{"formula": "GaAlN2", "sg": "P3m1", "case": "biaxially strained by +1.5% in the (10-10) plane, cell otherwise fixed", "xc": "PET-MAD-S 1.6 (machine-learned potential)", "E(ε) − E(0) [meV per atom]": 6.926, "direction-averaged in-plane stress σip (positive for tension) [GPa]": 6.566}
{"formula": "Pb8SSe7", "sg": "Amm2", "case": "-1% strain applied along the [100] axis", "xc": "rev-vdW-DF2", "remark": "doubtful", "E(ε) − E(0) [meV per atom]": 1.265}